| crystal | symmetry | system | functional | remark | result |
|---|---|---|---|---|---|
| triclinic iron cobalt phosphide (Fe2CoP6) | P-1 | (10-2) facet, no spin | r2SCAN | may be polar | surface energy γ 1.79 J/m² |
| trigonal Si8BC8P | P3m1 | temperature: 300, grain: 20 | r2SCAN+rVV10 | - | maximum directional lattice thermal conductivity at 300 K from the Boltzmann transport equation with r2SCAN 398.38 W/m·K; average LTC at 300 K excluding isotope scattering, from r2SCAN Boltzmann transport calculations 427.15 W/m·K; four-phonon contribution to the total scattering rate of heat-carrying phonons at 300 K (BTE, r2SCAN) 1.3 %; MFP below which phonons contribute 50% of κ_lat at 300 K (r²SCAN, BTE) 485.1 nm; κ_lat along the a axis at 300 K from the phonon Boltzmann equation in r2SCAN 398.38 W/m·K; lattice thermal conductivity along the b axis at 300 K (BTE, r2SCAN) 398.38 W/m·K |
| monoclinic Sn5AlYCa2Sr3O18 | P21/m | gap: HSE06, wavelength: 589, thickness: 500 | r2SCAN with independent particles and HSE06's gap | - | polarization-dependent absorption edge shift 0.16 eV; linear absorption coefficient at a wavelength of 589 nm 0.00 per μm; maximum theoretical power conversion efficiency (PCE) of a solar absorber layer 500 nm thick 0.0 %; electronic contribution to the relative permittivity at the independent-particle level 3.68; Abbe coefficient 42.0 |
| monoclinic lead copper oxide (PbCu2O2) | C2/c | temperature: 600, bands: hse06, carriers: holes, doping: 19 | AMSET without the carriers' screening of phonons (r2SCAN's bands fitted to HSE06's, with spin-orbit coupling) | - | thermoelectric power from AMSET for 10¹⁹ holes/cm³ at 600 K 586 μV K⁻¹; AMSET-calculated p-type power factor maximized over carrier concentration at 600 K 5.9 μW/(cm K²); maximum p-type power factor along the best axis at 600 K from AMSET 9.2 μW/(cm K²); p-type power factor anisotropy at 600 K (AMSET, best-axis peak over worst-axis value at the same doping) 2.5; peak p-type ZT at 600 K with an assumed lattice thermal conductivity 0.32 |
| LiGaAl2SnAs4 | P3m1 | - | r2SCAN | - | net magnetic moment μ 0.00 μB/atom |
| hexagonal scandium niobium oxide (ScNb3O6) | P63/mcm | - | r2SCANh | - | calculated energy gap 1.65 eV |
| alpha-magnesium silver antimonide | - | (110) facet | r2SCAN+rVV10 | perhaps lowered by a distortion | surface energy γ 0.67 J/m² |
| trigonal AlSiCN | P3m1 | - | r2SCAN | - | formation energy from the elements -0.93 eV/atom |
| ScTi4C4O | I4/m | (130) surface | r2SCAN | - | surface energy γ 1.58 J/m² |
| CdGaAsS | Pca21 | - | r2SCAN+rVV10 | - | bulk elastic modulus 67 GPa |
| trigonal Te4S | P3221 | temperature: 300 | Boltzmann equation in r2SCAN+rVV10 | - | lattice thermal conductivity (κxx + κyy + κzz)/3 at 300 K (r2SCAN, BTE) 1.12 W/m·K; smallest principal value of the lattice thermal conductivity tensor at 300 K from the Boltzmann transport equation with r²SCAN 0.83 W/m·K; lattice thermal conductivity anisotropy ratio κ_max/κ_min at 300 K (BTE, r2SCAN) 2.07; mean relative spectral width of the phonon modes at 300 K from Boltzmann transport theory at the r²SCAN level 2.49 %; off-diagonal share of the lattice thermal conductivity at 300 K from r2SCAN Boltzmann transport 11.08 % |
| tetragonal CdAg2GeTe4 | I-4 | temperature: 300, bands: hse06, carriers: electrons, doping: 19 | derived from AMSET without the carriers' screening of phonons (r2SCAN's bands fitted to HSE06's, with spin-orbit coupling), and from the phonons' Boltzmann equation (r2SCAN+rVV10) | - | maximum figure of merit zT under electron doping at 300 K based on the computed lattice thermal conductivity 0.24 |
| monoclinic lutetium copper tantalum oxide (LuCu6Ta7O22) | C2 | (11-2) facet | r2SCAN+U | - | surface energy γ 1.11 J/m² |
| LiCa5Mg9P9S | P3m1 | gap: G0W0, wavelength: 589, thickness: 500 | r2SCAN with independent particles and G0W0's gap, where absorption reaches 1 per μm | by direct transitions alone, 1.88 eV above the indirect gap | optical absorption edge taken at α = 1 μm⁻¹ 3.69 eV |
| Ca2Sn3O8 | R-3m | - | r2SCAN | - | bulk elastic modulus 121 GPa |
| cubic zirconium mononitride | - | - | r2SCAN | - | r2SCAN square-wire resistivity ρ (w = 8 nm, T = 300 K) 20.8 micro-ohm cm |
| Bi2O2Se | I4/mmm | - | an optimally tuned hybrid (PBE-based, with a spin-orbit correction) | - | calculated Eg^dir − Eg (optimally tuned hybrid) 0.84 eV |
| ZnBeO2 | I-42d | - | HSE06 | - | calculated energy gap 4.60 eV |
| trigonal SnMgBi2SeS4 | P3m1 | - | r2SCAN with the gap of HSE06, with independent particles | - | imaginary part of the film's refractive index at 365 nm 2.29; optical constant n of the film at a wavelength of 365 nm 4.39 |
| trigonal cesium lead antimonide (CsPbSb) | P3m1 | - | r2SCAN | - | calculated energy gap 0.50 eV |
| triclinic BaSi7P10 | P1 | - | HSE06 | - | calculated min. direct gap 1.48 eV; calculated fundamental gap including spin–orbit effects 1.37 eV |
| rhombohedral scandium titanium tungsten carbide (ScTi2W3C6) | R3m | - | PBEsol | - | volume per atom 10.2 Å3/atom |
| orthorhombic Ti2AlCs2BO8 | Pna21 | - | r2SCAN, static, by perturbation theory | - | static powder d_eff 2.84 pm/V; max. static d_eff (all polarizations parallel) 5.68 pm/V |
| SiP2S | Pmmn | - | rev-vdW-DF2 | - | density 2.36 g/cm³; energy above the convex hull of competing phases 82 meV atom⁻¹ |
| tetragonal Ba2CsGeO4F | I4/mcm | - | r2SCAN | - | density 5.71 g/cm³; energy above the convex hull of competing phases 27 meV atom⁻¹; E_coh 5.02 eV/atom |
| cubic Pb3GeTe4 | I-43m | - | r2SCAN+rVV10 | - | static dielectric constant 124.9 |
| tetragonal indium gallium nitride (InGa5N6) | P-4m2 | - | HSE06 | - | calculated min. direct gap 2.26 eV; density 6.32 g/cm³; energy above the convex hull of competing phases 49 meV atom⁻¹ |
| KMgBr3 | Cmcm | - | r2SCAN+rVV10 | - | bulk elastic modulus 29 GPa |
| cubic Sc2Sr3Si3O12 | Ia-3d | (211) facet | r2SCAN | may be polar | surface energy γ 1.77 J/m² |
| orthorhombic potassium magnesium telluride (K2MgTe2) | Cmc21 | - | r2SCAN+rVV10 | - | piezoelectric d coefficient for hydrostatic loading 4.3 pC/N; minimum principal converse piezoelectric coefficient d with the field along the polar axis -9.9 pC/N; largest shear piezoelectric strain constant 24.0 pC/N; max. thickness-shear k² 6.1 % |
| cubic yttrium aluminum nitride (Y6Al2N) | Fm-3m | - | isotropic Eliashberg theory in PBEsol | - | superconducting transition temperature from isotropic Eliashberg theory 0.3 K |
| Cs6Cd6Te11 | Pbam | - | HSE06 | - | calculated energy gap 1.94 eV |